compound; symmetry; system; method; result
Co2AgCu; I4/mmm; palladium-for-copper substitution (Pd(Cu)), 1 in every 9 substituted; BEEF-vdW; "density of electronic states g(E) within roughly 0.4 eV on either side of the Fermi level 1.085 states/eV per atom; spin polarization near the Fermi level -74.28 %; net μ_spin per cell 30.69 μB; largest atomic spin magnetic moment 1.737 μB"
Sc4O; Pm-3m; hafnium-for-scandium substitution (Hf(Sc)) (12-fold site), 1 in every 32 substituted; GGA-PBEsol; density of electronic states g(E) within roughly 0.4 eV on either side of the Fermi level 1.343 states/eV per atom
BaPtBiO6; P312; -; r2SCAN+D3(BJ)-ATM; density of electronic states g(E) within roughly 0.4 eV on either side of the Fermi level 0.619 states/eV per atom
V5W3Pd4; I4mm; -; GGA-PBEsol; "density of electronic states g(E) within roughly 0.4 eV on either side of the Fermi level 0.810 states/eV per atom; modulus of rigidity (Hill average) 30.56 GPa; Young's modulus E in the Hill approximation 87.72 GPa; frequency of the highest optical mode at Γ in the computed cell 321.6 1/cm; ΔH_mix relative to V2Pd (P4/nmm) and W2Pd (P4/nmm) 35.17 meV/atom; Poisson's ratio (Hill) 0.435"
Sc4RhZnGa2; R-3m; neutral vacant gallium site (Vac(Ga)), 32-atom supercell; DFT-LDA; density of electronic states g(E) within roughly 0.4 eV on either side of the Fermi level 0.646 states/eV per atom
NbWS4; P1; neutral W-on-Nb antisite, 36-atom cell; HSE06+D3(BJ); density of electronic states g(E) within roughly 0.4 eV on either side of the Fermi level 0.261 states/eV per atom
Sr2Pt4Zn3Ga; C222; Au substituting for Zn (4-fold site), 1 in 9; HSE03; density of electronic states g(E) within roughly 0.4 eV on either side of the Fermi level 0.279 states/eV per atom
Re3SnS4Te4; R3m; -; HSE; density of electronic states g(E) within roughly 0.4 eV on either side of the Fermi level 0.326 states/eV per atom
CaAg4P2; Cmmm; silicon-for-phosphorus substitution (Si(P)), x_Si = 12.5%; r2SCAN+D3(BJ); density of electronic states g(E) within roughly 0.4 eV on either side of the Fermi level 0.227 states/eV per atom
BaCuZn2; R-3m; -; GGA-PBEsol; density of electronic states g(E) within roughly 0.4 eV on either side of the Fermi level 0.635 states/eV per atom
LaTiO3; R-3c; -; r²SCAN; density of electronic states g(E) within roughly 0.4 eV on either side of the Fermi level 0.480 states/eV per atom
Ir4Mg3Si; Fmmm; -; HSE12s; density of electronic states g(E) within roughly 0.4 eV on either side of the Fermi level 0.225 states/eV per atom